Simulation summary

With AM05, we obtain for RhTi₂ (space group I4/mmm, #139) a density of states within about 0.4 eV of the Fermi energy of 0.664 states/eV per atom. With hybrid DFT (HSE06), we obtain for a (100)-oriented surface of hafnium monosulfide (HfS) (space group I4₁md, #109) (d_slab = 11.8 Å) a computed E_gap of 0.3 eV.